Calculated properties

| formula | space group | system | functional | remark | theoretical surface band gap [eV] |
|---|---|---|---|---|---|
| VAg6F12 | R-3 | (11-20) slab, outermost layer Ag, subsurface F and AgF | r²SCAN | - | 0.00 |
| CuAs2 | P21/c | (10-1) slab, outermost layer Cu, subsurface As | r²SCAN | - | 0.34 |
| SnMgF4 | P-1 | (111) slab, outermost layer SnF, subsurface F | r²SCAN | - | 4.05 |
| FeAl2O4 | I41/amd | (110) surface, ending in half a plane of Fe over 2 O | r²SCAN+U | - | 1.50 |
| double perovskite RuNiLa2O6 | - | (10-1) slab, outermost layer 2 O, subsurface O | r²SCAN | - | 0.22 |
| alpha-MnSO4 | - | (011) slab, outermost layer 2 O, subsurface 2 O and S | r²SCAN+U | - | 4.03 |
| Sc3GaO6 | R-3 | (21-34) surface, ending in Sc2O3 over Sc2Ga2O6 | r²SCAN | - | 3.65 |
| stibnite Sb2S3 | Pnma | (201) surface, ending in S over 2 Sb | r²SCAN+rVV10 | - | 1.23 |
| Tm(OH)2Cl | P21/m | (10-1) surface, ending in O over H | r²SCAN+rVV10 | 4f levels left out | 5.27 |
| Bi2MoO6 | Pca21 | (100) surface, ending in O (out of 3 O) over 2 O (out of 3 O) and O | r²SCAN | - | 2.39 |
| InLa3O6 | Cmc21 | (010) slab, outermost layer 2 O, subsurface O and In | r²SCAN | - | 2.83 |
| Bi2Sr2Ba2O | I4/mmm | (100) slab, outermost layer Bi2Sr2Ba2O, subsurface Bi2Sr2Ba2O | r²SCAN+rVV10 | - | 0.00 |
| Mn2CaP2 | I4/mmm | (001) slab, outermost layer a half layer of Ca, subsurface P | r²SCAN | - | 0.19 |
| SnGe2Si | I-42d | (101) slab, outermost layer a half layer of Ge, subsurface Sn | r²SCAN | - | 0.18 |
| LaOS | Cmce | (100) slab, outermost layer a half layer of S, subsurface La | r²SCAN | - | 1.83 |
| BaGe2F6 | C2/c | (11-1) slab, outermost layer F, subsurface Ge (out of GeF), F (out of GeF), F and Ge | r²SCAN | - | 4.70 |
| BaMnO4B | Pnma | (100) slab, outermost layer a half layer of O, subsurface B | r²SCAN+U | - | 1.98 |
| MgGeP2 | I-42d | (001) slab, outermost layer a half layer of P, subsurface MgGe | r²SCAN | - | 0.49 |
| half-Heusler RuTaSb | - | (110) slab, outermost layer RuTaSb, subsurface RuTaSb | r²SCAN | - | 0.22 |
| Ca2BaSb2 | P-3m1 | (0001) slab, outermost layer Ca, subsurface Sb | r²SCAN+rVV10 | - | 1.47 |
| CrMgO4 | Cmcm | (112) slab, outermost layer O, subsurface O, O and CrO | r²SCAN | - | 2.01 |
| C12H36AgBiI12N4 | P-1 | (001) slab, outermost layer I, subsurface I and H | r²SCAN+rVV10 | - | 2.45 |
| TmSeO3Cl | Pnma | (101) slab, outermost layer O (out of SeO), subsurface Se (out of SeO) and Cl | r²SCAN | 4f levels left out | 4.21 |
| Sr2Bi2O5 | P21/m | (100) surface, ending in O over Bi | r²SCAN | - | 2.68 |